Calculated properties

Task: estimate the DFT (LDA) result for zinc blende Al0.67Sc0.33N:As with As on 2.08% of anion sites (stress-free, one quasi-random Al32Sc16N47As cell) (remark: not checked against measurements).
Answer: lattice parameter a 4.519 Å

Task: estimate the HSE06-D3(BJ)//r2SCAN+rVV10 result for the reaction SiH2(NHtBu)2 → SiH2(NHtBu)* + NHtBu* (dissociative adsorption) on clean Si(100) p(2×2) with buckled dimers (1.18 nm² cell) (remark: its k-points omit Γ, so the gap may be too wide).
Answer: calculated thin-slab band gap including surface states before the reaction 0.80 eV, E_HOMO − E_vac of the slab before the reaction step -5.50 eV, position of the initial slab's lowest empty electronic state relative to E_vac -4.70 eV and calculated post-reaction bandgap of the thin slab with surface states included and the products still adsorbed 0.96 eV

Q: What does detailed balance with unit sticking on RPBE//rev-vdW-DF2 give for the CH3F adsorbate on a Si/Ti-terminated (131) slab of C54-type TiSi2 (bulk axes a < b < c) (remark: the same calculation in rev-vdW-DF2 missed its lab check on binding energies)?
A: The base-10 logarithm of the desorption rate constant in s⁻¹ at 200 °C is 12.1, the base-10 logarithm of the desorption rate constant in s⁻¹ at 300 °C is 12.5 and the base-10 logarithm of the desorption rate constant in s⁻¹ at 400 °C is 12.8.

Task: estimate the DFT-r2SCAN result for an extra Sn atom in amorphous WSi2 (relaxed from the largest voids, mean over sites) (remark: a learned potential made the glass).
Answer: net atomic charge of Sn at its resting site from Bader analysis 0.30 e, V_Bader(Sn) at the energy minimum 18.2 Å³, magnetic moment on Sn at its relaxed site 0 Bohr magnetons and dNN of Sn at its relaxed site 2.60 Å

Q: What does rev-vdW-DF2//r2SCAN+rVV10 give for the reaction O-WF5* + Me2NNH2 → O-WF4(NHNMe2)* + HF (co-reactant's ligand exchange; following O-H* + WF6 → O-WF5* + HF; the grafted W is bonded to one O of the surface) on α-cristobalite SiO2(101) with 4.9 single silanols per nm² (1.63 nm² cell) (remark: r2SCAN+rVV10 missed its lab check on barriers)?
A: The activation energy Ea measured from the adsorbed state is 1.07 eV, the ETS relative to the separated reactants is -0.05 eV and the reverse barrier from the adsorbed products is 0.66 eV.

Q: What does r2SCAN+rVV10 give for CF2 on unpassivated Ge(111) (2×2) with adatoms and rest atoms (coverage 0.60 per nm², intact) (remark: at best metastable, as a reacted form is lower in r2SCAN+rVV10; a bond of the surface opens)?
A: The q_ads (Bader, net) is -0.77 e and the E_vac(after adsorption) − E_vac(before adsorption) is 0.27 eV.

Q: What does rev-vdW-DF2//r2SCAN+rVV10 give for the etch step *RhBr2 + *Br → RhBr3(g) (the Rh is an adatom, and takes Br from the terrace) on Rh(111) with 4.0 Br per nm² on its terrace (0.99 nm² cell) (remark: not checked against measurements; a higher saddle may lie on the way; its electronic state is in doubt; r2SCAN+rVV10's magnetism here may be an artefact; the saddle may be that of another motion)?
A: The activation energy is 0.21 eV and the reverse barrier from the adsorbed products is 0.26 eV.

Q: What does DFT-PBEsol give for randomly distributed Nb_Ni substitutional defects in nickel monosilicide (Pnma, orthorhombic) (6.2 per 100 lattice sites, or 12% of the Ni sites) (remark: a cell changed shape, which a film might not allow; not fully relaxed)?
A: The typical Nb–Nb nearest-neighbor distance is 3.32 Å, the typical nearest-neighbor distance from Nb to Ni is 2.67 Å, the typical nearest-neighbor distance from Nb to Si is 2.48 Å, the typical Ni–Ni nearest-neighbor distance is 2.64 Å, the typical nearest-neighbor distance from Ni to Si is 2.28 Å and the typical Si–Si nearest-neighbor distance is 2.58 Å.

Q: What does DD-PBE0 on r2SCAN+rVV10 geometries give for Ba-doped rock-salt CaO (2 Ba replacing Ca in 16 formula units) (one quasi-random cell, stress-free, space group Fmmm) (remark: not checked against measurements)?
A: The calculated band-gap energy is 5.53 eV.

Task: estimate the harmonic transition-state theory on RPBE//rev-vdW-DF2 result for the step CH3CH(CH3)OH* → CH3C(CH3)OH* + H* on p-cymene-precovered Ru(0001) (0.6 p-cymene/nm²) (1.59 nm² cell, cymene: p-cymene) (remark: any barrier to entering the layer is left out; may be too fast, as any rise to the separated fragments isn't counted).
Answer: log10 of the reactive sticking probability at 300 °C, assuming no blocking by the layer -14.8

Task: estimate the RPBE//rev-vdW-DF2 result for the reaction Ru(dmbd)* → Ru(CH3C(CH)C(CH2)CH3)* + H* on Ru/Si-terminated CsCl-type RuSi(110) precovered with 14.4 Si per nm² (0.97 nm² cell, dmbd: 2,3-dimethylbutadiene) (remark: this method puts whole depositions too far uphill; the surface itself rearranges; an adsorbed state may be short-lived).
Answer: ΔE of reaction with adsorbates at infinite separation 0.50 eV

Q: What does r2SCAN with half a core hole give for an O atom (neighbours Ga at 1.82 Å (which has 4 O), Ga at 1.89 Å (5 O), Zn at 2.09 Å (4 O)) in amorphous Ga-Zn oxide (Ga:Zn = 2:1) (defect-free, quenched sample 3, 1 eV broadening, energy scale calibrated to ZnO's measured peak) (remark: not checked against measurements; a learned potential made the glass)?
A: The O K-edge absorption intensity at the top of peak 1 of 4 (as a cross section) is 1.15 Mb, the O K-edge absorption cross section at the 2nd of 4 peaks is 0.90 Mb, the σ_peak (O K-edge XAS, peak 3 of 4) is 0.65 Mb and the absolute height of the 4th of 4 oxygen K-edge XAS peaks is 0.60 Mb.

Task: estimate the DFT-r2SCAN result for an O atom (bonded to 3 In and 1 Zn; 3.97 Å from the defect) at an O vacancy holding one H (charge +1; as H on metal; the missing O was bonded to 3 In; nearest metals In at 2.0 Å, In at 2.1 Å, In at 2.3 Å, Zn at 2.8 Å and Ga at 3.3 Å) in amorphous indium gallium zinc oxide with an atomic ratio of In:Ga:Zn = 3:1:1 (remark: such values missed their lab check; a learned potential made the glass; includes a lasting rearrangement of the glass).
Answer: ¹⁷O quadrupole coupling constant (C_Q) 1.50 MHz and asymmetry parameter η of the electric field gradient tensor 0.81

Task: estimate the r2SCAN+rVV10 result for a free-standing (110) film of 10 cation layers cut from zinc blende (F-43m) GaN (indexed on a 4.5 × 4.5 × 4.5 Å cell, 2×2 cell, with 3 H2O taken up on each face per 57 Å² cell) (remark: not checked against measurements; sensitive to the arrangement of H; the k-mesh can miss a band edge).
Answer: electron affinity (EA) based on the bulk conduction band edge, averaged over the top and bottom surfaces 3.79 eV

Q: What does r2SCAN on HSE06 geometries give for Nb on the Hf site neighboring F on the O site in m-hafnia (charge -1, spin 1/2, on the O site with 3 Hf at a mean 2.08 Å, about C1 symmetry, nucleus: Hf with 7 O at 2.01 to 2.29 Å, 4.01 Å from the atom with the most spin) (remark: this charge is never the stable one)?
A: The atomic spin population (Voronoi partitioning) is 0.005 electrons.

Q: What does DLPNO-CCSD(T)/CBS//B3LYP-D4 plus ωB97M-V/SMD solvation give for the rupture of the Si–Si bond in SiH(OH)2-SiH3 (a cluster representing silicon) by hydrolysis in aqueous medium with NH3 as promoter (3 further explicit waters, etchant at 1 mol/L, associative path) (remark: this method missed its lab check)?
A: The Gibbs free energy change from the separated reactants to the product complex at 25 °C is -95.4 kJ/mol.